Task: estimate the PET-OMAD-S (machine-learned potential) result for Ti2MoAl [Fm-3m].
Answer: volume 15.4 Å³/atom